DFT results

We ran HSE06 ΔSCF on r²SCAN+rVV10 geometries on a surface Hf atom (bonded to 6 O, and to F of the adsorbate; 1.9 Å below the adsorbate-free surface's top heavy atom) beside intact adsorbed CHF3 on hydroxylated monoclinic HfO2(-111) surface (2.3 terminal OH/nm², 2.3 bridging OH/nm²) (coverage 0.76 per nm²) (remark: its lab check passed, but had no case like this; less sure for a transition metal in a compound) and found that its Hf 4f7/2 core-level shift with respect to the substrate line is 0.27 eV.